Ca$_{2}$Br$_{3}$Cl (space group No. 6), silver at the calcium position (next to 5 Br and 1 Cl), 1-in-8 replacement | DFT-r2SCAN | substitution energy: 6.54 eV